First-principles data

Crystal	Symmetry	System	Theory	Remark	Quadrupole coupling eQVzz/h of ²⁷Al [MHz]	Net spin on the atom (in its Voronoi cell) [electrons]
wurtzite aluminium nitride	P63mc, #186	Ti(Al)-Si(Al) pair, charge -1, spin 3/2, about C1 symmetry, nucleus: Al with 4 N at 1.84 to 1.95 Å, 2.9 Å from the atom with the most spin	PBEsol on HSE06 geometries	-	-5.98	0.102
α-Al2O3	R-3c	Ge on Al's site next to Mg on Al's site, charge +1, spin 1/2, about C1 symmetry, nucleus: Al with 6 O at 1.79 to 2.22 Å, 2.22 Å from the atom with the most spin	r2SCAN on HSE06 geometries	HSE06, which gave the structure, may spread the hole too far	4.51	-0.001